First-principles data

r2SCAN+rVV10 predicts that W single atom on defective free-standing graphene with one C vacancy (as adsorbed) (remark: this method missed its lab check) has a perpendicular distance from the mid-plane of the sheet of 1.41 Å.
rev-vdW-DF2 gives one Sb atom on a free-standing trigonal-prismatic (1H) NbS₂ monolayer lacking one S atom in the upper face and the S atom directly beneath it (as adsorbed) (remark: the same calculation in r2SCAN+rVV10 missed its lab check) a perpendicular distance from the mid-plane of the sheet of 2.33 Å.
r2SCAN+rVV10 gives single Sn atom on suspended 1H-MoS₂ monolayer with a 21.8° 5-7 tilt grain boundary having S-S bonds (transition-state structure for through-plane migration across the sheet) (remark: the top is a crossing of two electronic states) a perpendicular distance from the mid-plane of the sheet of 1.46 Å, a Q_B(Sn) of 1.05 e, an atomic moment of tin by Hirshfeld analysis of 0.30 μ_B, a total magnetisation of 2 μ_B, a shortest Sn–S interatomic distance of 2.38 Å and a shortest Sn–Mo interatomic distance of 2.83 Å.
r2SCAN+rVV10 gives one Zn atom on substrate-free graphene with a hexagonal six-atom vacancy whose 6 undercoordinated edge atoms are exchanged for O (transition-state structure for through-plane migration across the sheet) a perpendicular distance from the mid-plane of the sheet of 0.00 Å, a Q_B(Zn) of 0.13 e, an atomic moment of zinc by Hirshfeld analysis of 0.00 μ_B, a total magnetisation of 0 μ_B, a shortest Zn–O interatomic distance of 2.84 Å and a sheet distortion energy (E_dist) of 0.01 eV.
rev-vdW-DF2 predicts that one Fe atom on a free-standing trigonal-prismatic (1H) NbS₂ monolayer lacking one S atom in the upper face and the S atom directly beneath it (as adsorbed) (remark: the same calculation in r2SCAN+rVV10 missed its lab check) has a perpendicular distance from the mid-plane of the sheet of 1.11 Å.
r2SCAN+rVV10 gives one Rh atom on substrate-free graphene with a hexagonal six-atom vacancy whose 6 undercoordinated edge atoms are exchanged for N (as adsorbed) (remark: this method missed its lab check) a perpendicular distance from the mid-plane of the sheet of 0.00 Å.
r2SCAN+rVV10 gives Au on free-standing pristine 1L 1H-MoS₂ under +2% biaxial strain (tensile) (transition-state structure for through-plane migration across the sheet) a perpendicular distance from the mid-plane of the sheet of 0.00 Å, a Q_B(Au) of -0.10 e, an atomic moment of gold by Hirshfeld analysis of 0.06 μ_B, a total magnetisation of 1 μ_B, a shortest Au–S interatomic distance of 2.38 Å and a shortest Au–Mo interatomic distance of 2.50 Å.
r2SCAN+rVV10 gives Au single atom + V_S(top) + V_S(bottom), nearest pair, in free-standing 1T-HfS₂ monolayer (transition-state structure for through-plane migration across the sheet) a perpendicular distance from the mid-plane of the sheet of 0.01 Å, a Q_B(Au) of -0.75 e, an atomic moment of gold by Hirshfeld analysis of 0.01 μ_B, a total magnetisation of 1 μ_B, a shortest Au–Hf interatomic distance of 2.56 Å and a sheet distortion energy (E_dist) of 0.73 eV.
r2SCAN+rVV10 predicts that free-standing h-BN monolayer with one B vacancy and one Au adatom, at 4% biaxial tensile strain (as adsorbed) (remark: this method missed its lab check) has a perpendicular distance from the mid-plane of the sheet of 1.04 Å.
r2SCAN+rVV10 predicts that one Mo atom on a free-standing trigonal-prismatic (1H) MoSe₂ monolayer lacking one Se atom in the upper face and the Se atom directly beneath it (transition-state structure for through-plane migration across the sheet) has a perpendicular distance from the mid-plane of the sheet of 0.41 Å, a Q_B(Mo) of 0.18 e, an atomic moment of molybdenum by Hirshfeld analysis of 0.00 μ_B, a total magnetisation of 0 μ_B, a smallest Mo···Mo distance of 2.22 Å and a shortest Mo–Se interatomic distance of 2.83 Å.
r2SCAN+rVV10 predicts that single K adatom on a free-standing pristine 1H-MoS₂ monolayer (as adsorbed) (remark: this method missed its lab check) has a perpendicular distance from the mid-plane of the sheet of 4.03 Å.
r2SCAN+rVV10 gives an isolated Li atom on suspended defect-free graphene, strained 4% biaxially in tension (as adsorbed) (remark: this method missed its lab check) a perpendicular distance from the mid-plane of the sheet of 1.71 Å.
r2SCAN+rVV10 predicts that one In atom on a free-standing trigonal-prismatic (1H) MoS₂ monolayer lacking one S atom in the upper face and the S atom directly beneath it (transition-state structure for through-plane migration across the sheet) has a perpendicular distance from the mid-plane of the sheet of 0.00 Å, a Q_B(In) of 0.23 e, an atomic moment of indium by Hirshfeld analysis of 0.09 μ_B, a total magnetisation of 1 μ_B, a shortest In–Mo interatomic distance of 2.54 Å and a sheet distortion energy (E_dist) of 5.11 eV.
r2SCAN+rVV10 predicts that a single Ca adatom on suspended graphene with a tetravacancy made by removing one C atom and its three neighbours, each of its 6 edge atoms terminated by one H (transition-state structure for through-plane migration across the sheet) has a perpendicular distance from the mid-plane of the sheet of 0.01 Å, a Q_B(Ca) of 1.50 e, an atomic moment of calcium by Hirshfeld analysis of 0.00 μ_B, a total magnetisation of 0 μ_B, a shortest Ca–H interatomic distance of 2.11 Å and a shortest Ca–C interatomic distance of 2.42 Å.
r2SCAN+rVV10 predicts that single Al atom on freestanding pristine monolayer InSe (transition-state structure for through-plane migration across the sheet) has a perpendicular distance from the mid-plane of the sheet of 0.00 Å, a Q_B(Al) of 0.89 e, a shortest Al–Se interatomic distance of 2.56 Å, a shortest Al–In interatomic distance of 2.83 Å and a sheet distortion energy (E_dist) of 1.18 eV.
r2SCAN+rVV10 gives one Mn atom on free-standing monolayer h-BN with a single B vacancy, at 2% biaxial tension (at the transition state for passing through) a perpendicular distance from the mid-plane of the sheet of 0.00 Å, a Q_B(Mn) of 1.51 e, an atomic moment of manganese by Hirshfeld analysis of 3.55 μ_B, a total magnetisation of 4 μ_B, a shortest Mn–N interatomic distance of 1.79 Å and a sheet distortion energy (E_dist) of 0.74 eV.
r2SCAN+rVV10 gives single Ca atom on suspended 1H-MoS₂ monolayer with a 21.8° 5-7 tilt grain boundary having S-S bonds (transition-state structure for through-plane migration across the sheet) a perpendicular distance from the mid-plane of the sheet of 0.00 Å, a Q_B(Ca) of 1.26 e, an atomic moment of calcium by Hirshfeld analysis of 0.09 μ_B, a total magnetisation of 2 μ_B, a shortest Ca–S interatomic distance of 2.60 Å and a shortest Ca–Mo interatomic distance of 2.74 Å.
r2SCAN+rVV10 predicts that Bi single atom + V_S(top) + V_S(bottom), nearest pair, in free-standing 1T-SnS₂ monolayer (transition-state structure for through-plane migration across the sheet) has a perpendicular distance from the mid-plane of the sheet of 0.38 Å, a Q_B(Bi) of 0.42 e, a shortest Bi–Sn interatomic distance of 2.87 Å and a sheet distortion energy (E_dist) of 2.74 eV.
r2SCAN+rVV10 predicts that one Al adatom on freestanding monolayer h-BN with a ring vacancy of six atoms whose 6 edge atoms each bear one H (transition-state structure for through-plane migration across the sheet) has a perpendicular distance from the mid-plane of the sheet of 0.71 Å, a Q_B(Al) of 0.77 e, an atomic moment of aluminum by Hirshfeld analysis of 0.34 μ_B, a total magnetisation of 1 μ_B, a shortest Al–H interatomic distance of 1.89 Å and a shortest Al–B interatomic distance of 2.24 Å.
r2SCAN+rVV10 gives one neon atom on suspended defect-free monolayer 1H-WSe₂ (in its well within the opening) a perpendicular distance to the sheet mid-plane of 0.00 Å, a Bader effective charge of Ne of -0.13 e, a minimum interatomic distance d_min between guest neon and the sheet's tungsten of 2.20 Å, a pore expansion (mean in-plane displacement of the nearest atoms away from the guest) of 0.29 Å, a max. atomic displacement (sheet) of 0.29 Å and a total magnetization of 0.00 μ_B.
r2SCAN+rVV10 predicts that one Sb atom on free-standing graphene with a 555-777 divacancy (transition-state structure for through-plane migration across the sheet) has a perpendicular distance from the mid-plane of the sheet of 0.00 Å, a Q_B(Sb) of 1.75 e, an atomic moment of antimony by Hirshfeld analysis of 0.00 μ_B, a total magnetisation of 0 μ_B, a shortest Sb–C interatomic distance of 2.00 Å and a sheet distortion energy (E_dist) of 10.39 eV.
r2SCAN+rVV10 gives one Ag adatom on free-standing monolayer 1H-MoS₂ with two S vacancies, one per face at the closest possible separation, under 4% biaxial tensile strain (transition-state structure for through-plane migration across the sheet) a perpendicular distance from the mid-plane of the sheet of 1.49 Å, a Q_B(Ag) of -0.12 e, an atomic moment of silver by Hirshfeld analysis of 0.10 μ_B, a total magnetisation of 3 μ_B, a shortest Ag–Mo interatomic distance of 2.72 Å and a sheet distortion energy (E_dist) of 2.20 eV.
r2SCAN+rVV10 predicts that single Ru atom on suspended 1H-MoS₂ monolayer with three S-column vacancies surrounding a single ring (as adsorbed) (remark: this method missed its lab check) has a perpendicular distance from the mid-plane of the sheet of 1.41 Å.
r2SCAN+rVV10 gives isolated In atom on a suspended pristine 1T-HfSe₂ monolayer (transition-state structure for through-plane migration across the sheet) a perpendicular distance from the mid-plane of the sheet of 0.78 Å, a Q_B(In) of 0.61 e, an atomic moment of indium by Hirshfeld analysis of 0.02 μ_B, a total magnetisation of 1 μ_B, a shortest In–Se interatomic distance of 2.48 Å and a shortest In–Hf interatomic distance of 2.70 Å.